monoclinic Hf1 O4 Zr1 (P2₁/m, No. 11), (010) surface plane, 3.6-Å-thick slab by PBE0@PBE → ionization energy 7.6 eV
monoclinic Ge1 N4 Si2 (P2₁/m, No. 11), (010) surface plane, 4.5-Å-thick slab by HSE06@PBE → ionization energy 6.8 eV
brookite TiO₂ (Pbca, No. 61), (010) surface plane, 9.2-Å-thick slab by DFT (PBEsol) → ionization energy 7.9 eV; vs experiment: TiO2 (phase not stated): ionisation energy 7.3 eV
Sb2S3 (C2/m), sheet, 1 layer by PBE+D3(BJ) → ionization energy 6.1 eV
SiSn (P-6m2), (0001) surface, 14.1 Å film, hydrogen-capped by DFT (PBEsol) → ionization energy 4.4 eV
rhombohedral Bi1 Li1 O3 (R3̄c, No. 167), (112̄0) surface plane, 10.8-Å-thick slab by PBE+D3(BJ) → ionization energy 7.0 eV
trigonal Al1 As1 Ga1 Sb1 (P3m1, No. 156), (112̄0) surface plane, 8.3-Å-thick slab by DFT (PBE) → ionization energy 5.0 eV
rhombohedral Ga2 Se1 Te1 (R3m, No. 160), freestanding sheet, layer count 3 by PW91 (remark: doubtful) → ionization energy 5.5 eV
beta-GaS, freestanding sheet, layer count 2 by PBEsol+D3 → ionization energy 5.9 eV; vs experiment: GaS (P63/mmc): ionisation energy 6.5 eV
Al4AsSb3 (R3m), (11-20) surface, 8.5 Å film by r2SCAN meta-GGA → ionization energy 5.2 eV
CdZn2S3 (I-4m2), (100) surface, 5.9 Å film by HSE06@PBE → ionization energy 6.6 eV
W2S3Se (Pm), sheet, 2 layers by r²SCAN+rVV10 (remark: doubtful) → ionization energy 5.4 eV